compound, case, method, remark, kinetic energy of the reflected Xe [eV], share of its energy that the reflected Xe keeps [%], exit angle of the reflected Xe (from the normal) [degrees], scattering angle of the reflected Xe (from its incident direction) [degrees]
clean Pt(111), "one impact of a neutral 14.3 eV Xe atom, projectile launched 45° from the normal, aimed to miss one top-layer platinum atom by 1.53 Å and another by 1.54 Å, 0 K substrate", r2SCAN molecular dynamics, "not checked against measurements; one trajectory, not a mean", 8.48, 59.3, 57, 79